crystal  space group  case  theory  remark  result
NaDyS2  R-3m  -  r2SCAN  -  electronic density of states near the Fermi level (within about 0.2 eV) 1.081 states/eV per atom; average Fermi velocity 0.635 10⁵ m/s; spin polarisation of the electronic states near the Fermi level -100 %; largest single-site spin moment (m$_{max}$) 4.883 Bohr magnetons
Ba$_2$PbS$_4$Sr  No. 10  -  MS2  -  average volume per atom 29.9 Å³ per atom
Ba$_3$Si$_8$Sr  No. 155  -  PET-OMAD-S (machine-learned potential)  -  bulk modulus B 53 GPa
As$_7$Ga$_5$In$_2$  No. 160  -  HSE06  -  CBM effective mass 0.04 m_e
Hf$_3$Pb  No. 221  -  PET-OMat-S (machine-learned potential)  -  ΔE$_f$ 0.00 eV atom⁻¹
Mo$_2$Si  No. 139  -  PBEsol+DMFT  -  largest local d moment surviving at long times in the paramagnet 0.103 Bohr magnetons; largest equal-time local magnetic moment of any d shell 1.742 Bohr magnetons; quasiparticle mass enhancement 1.104
AlF$_9$Sc$_2$  No. 164  ε$_{biax}$ = -0.8% in the (0001) plane  r2SCAN+D3(BJ)-ATM  -  static relative permittivity 6.4
F$_2$ILa  No. 166  -  CHGNet 0.3.0+D3(BJ) (machine-learned potential)  -  average volume per atom 22.6 Å³ per atom
BiNa$_7$O$_6$  No. 146  -  MACE-MPA-0 (machine-learned potential)  -  bulk modulus B 56 GPa
NbRh$_2$  No. 65  -  LDA  -  electronic density of states near the Fermi level (within about 0.2 eV) 0.641 states/eV per atom
Ag$_8$Au$_2$InSn  No. 8  -  AM05  -  electronic density of states near the Fermi level (within about 0.4 eV) 0.273 states/eV per atom
AlB$_2$Ga$_2$P$_5$  No. 8  lattice fixed to that of Ga$_2$AlB$_2$As$_5$  PBEsol  without LO-TO splitting  top zone-centre optical mode 601 cm-1